FrGaTe₂ (#140)
functional: r2SCAN+rVV10
formation energy: -0.81 eV/atom

Al₃₂Sn₁₅Te₁₆Se (#81)
functional: HSEsol
formation energy: -0.15 eV/atom

NaZr₂N₃ (#164)
functional: DFT-r2SCAN
formation energy: -1.61 eV/atom

Li₂NdCuOSeS (#59)
functional: r2SCAN+rVV10
formation energy: -1.86 eV/atom

RbKHfO₂(O₂) (#2), nonmagnetic calculation
functional: DFT-r2SCAN
formation energy: -2.33 eV/atom

Pb2PdMoO6 (P21/m)
functional: r2SCAN+rVV10
formation energy: -1.47 eV/atom

Zn₂Be₈Se₇S₃ (#1)
functional: r2SCAN+rVV10
formation energy: -0.98 eV/atom

MnGaO₃ (#73)
functional: DFT-r2SCAN
formation energy: -2.07 eV/atom

Ni₃₁B₃₀ (#12)
functional: DFT-r2SCAN
formation energy: -0.18 eV/atom

Ti2V2Mn3Co (R-3m)
functional: DFT-r2SCAN
formation energy: -0.21 eV/atom

MoPd (#129), nonmagnetic calculation
functional: DFT-r2SCAN
formation energy: -0.02 eV/atom

InGa₃N₄ (#121)
functional: r2SCAN+rVV10
formation energy: -0.54 eV/atom